DFT results

Compound	Space group	Case	Method	Remark	Result
InGeI3	Cmcm	Pb substituting for In, 1 in 6	vdW-DF2	doubtful	total spin magnetic moment of the cell 0.003 Bohr magnetons; largest on-site spin moment 0.000 Bohr magnetons
scandium tantalum niobium oxide Sc2TaNbO8	No. 3	Cd_Sc (site 2 of 2), 1 out of 4	SCAN	-	total spin magnetic moment of the cell 1 Bohr magnetons; largest on-site spin moment 0.144 Bohr magnetons
Ac2FeN3	Immm	P substituting for N (next to 2 Fe), 1 in 18	r2SCAN	doubtful: the moment doesn't fit the electron count, so bands are partly filled on this k-mesh	total spin magnetic moment of the cell 1.107 Bohr magnetons; largest on-site spin moment 2.998 Bohr magnetons
Hf3ZrS6Se2	P3m1	neutral S vacancy (site 5 of 6), 36-atom cell	r²SCAN+rVV10	doubtful	total spin magnetic moment of the cell 0.240 Bohr magnetons; largest on-site spin moment 0.021 Bohr magnetons
Ta3CrSe8	P-6m2	Sb substituting for Ta (site 2 of 2), 1 in 9	rVV10	not the ground state; doubtful	total spin magnetic moment of the cell 7.859 Bohr magnetons
cadmium(II) telluride (CdTe)	-	Hf_Cd, 1 out of 16	r2SCAN	doubtful: the moment doesn't fit the electron count, so bands are partly filled on this k-mesh	total spin magnetic moment of the cell 1.75 Bohr magnetons; largest on-site spin moment 0.913 Bohr magnetons
indium monoantimonide (InSb)	-	Gd_In, dopant: Gd, 12.5%	r2SCAN	-	total spin magnetic moment of the cell 7 Bohr magnetons; largest on-site spin moment 7.111 Bohr magnetons
beta-gallium sesquiselenide	-	Hg_Ga (site 2 of 2), 1 out of 20	r²SCAN+rVV10	-	total spin magnetic moment of the cell 0.970 Bohr magnetons; largest on-site spin moment 0.256 Bohr magnetons
Mg11MnB4N12	No. 8	dopants on nearby sites	MS-PBEl	-	total spin magnetic moment of the cell 8 Bohr magnetons; largest on-site spin moment 4.030 Bohr magnetons
Li2MnSiO4	Pmn21	Fe substituting for Mn, 1 in 4	AM05	-	total spin magnetic moment of the cell 19 Bohr magnetons; largest on-site spin moment 3.908 Bohr magnetons
MgCd2HgS4	I-42m	P substituting for S, 1 in 16	PBEsol0	doubtful	total spin magnetic moment of the cell 1 Bohr magnetons; largest on-site spin moment 0.379 Bohr magnetons
monoclinic ZrO2	P21/c	Na substituting for Zr, 1 in 8	r2SCAN	-	total spin magnetic moment of the cell 3 Bohr magnetons; largest on-site spin moment 0.801 Bohr magnetons